DFT results

crystal; space group; case; method; remark; computed bandgap energy [eV]
Pt₃Ni; P4/mmm; uniaxially strained by -0.8% along [001]; AM05; -; 0.00
Ge4SeTe3; Pm; +1.6% uniaxial strain along [100]; HSE12s; -; 0.38
Y₃ScGeBiSe₂; Pm; using the Y₃ScGeBiTe₂ cell parameters; r²SCAN; -; 0.00
Ca₂ZnO₃; P3̄m1; using the Ca₂CdO₃ cell parameters; LDA+U; -; 2.57
Rb2Ag2HfTe4; C2/m; +2% biaxial strain in the (001) plane; ωB97X; -; 4.97
Pd8Sn3Pb; Pm; -1% uniaxial strain along [100]; r²SCAN; -; 0.00
Ba₃SrRh₂O₈; P3̄m1; -; HSE; -; 1.52
titanium disulfide; -; 2D sheet; HSE; -; 0.80
NiBi₂O₆; P4₂/mnm; ferromagnetic order; BEEF-vdW; -; 0.00
Ti2FeCo; P4/mmm; -; BLYP+SOC; -; 0.00
C₃H₃BrN₂O₃; P2₁/m; -; LDA; -; 3.12
BaBi₂Sc₂Se₇; R32; -; HSE; -; 2.94
Mg₄La₂PtCd; Amm2; -; HSE; -; 0.00
NpS; Fm-3m; -; HSE; -; 0.00
CoPb₂; C2/m; -; HSE; doubtful: it relaxed to a cell whose proportions differ from the given one's by over 8%; 0.00
InGa6P7; R3; -; LDA; -; 1.36